Q: What does r2SCAN meta-GGA give for monoclinic B6N5P (space group No. 8) ((010) in-plane biaxial strain of -2%)?
A: The largest P–ligand distance in the first coordination shell is 1.815 angstrom and the strain perpendicular to the (010) plane is 0.535 %.

Task: estimate the revTPSS result for a two-dimensional (2D) nanosheet of tungsten molybdenum oxide WMoO6 (uniaxially strained by +1.5% along a shortest lattice vector, transverse dimensions unchanged) (remark: doubtful).
Answer: electron affinity 6.85 eV